Calculated properties

At the r²SCAN with independent particles and optB86b-vdW's gap level, GeAs₂ (Pmc2₁, orthorhombic) shows an independent-particle electronic dielectric constant of 13.89 and a spread of the absorption onset energy E_onset between polarisations of 0.31 eV. At the GGA-PBEsol level, NiHgIn₄ (Cmmm, orthorhombic) (wavelength: 633, thickness: 10) shows a C* value in CIELAB colour space of 1, a solar-weighted absorptance of a planar surface of 29 %, a daylight transmittance at a film thickness of 10 nm of 15 %, a bandwidth of hyperbolic dispersion of 0.04 eV, an absolute reflectance anisotropy between polarizations at 633 nm of 5 points and a mean absorption cross section per unit volume of a small sphere in water at wavelengths from 400 to 700 nm of 10.3 μm² per μm³. According to r²SCAN, Hf₂TcIn (P4/mmm, tetragonal) has a r2SCAN electron-phonon resistivity at 300 K in the lowest-resistivity direction of 26.18 μΩ·cm, a r2SCAN electrical resistivity anisotropy ratio (max/min) of 1.07, a phonon-limited resistivity at 77 K from the Ziman formula (r2SCAN) of 4.65 μΩ·cm, a temperature coefficient of the phonon-limited resistivity at 300 K in r2SCAN of 0.357 % per K, a Drude momentum relaxation time at T = 300 K calculated with r²SCAN of 22.8 fs and a Drude plasma frequency calculated with r2SCAN of 2.80 eV. According to PET-OMat, Th₂MoC₂ (I4/mmm, tetragonal) has an isochore slope dP/dT at 300 K computed with a machine-learned force field of 2.19 MPa/K.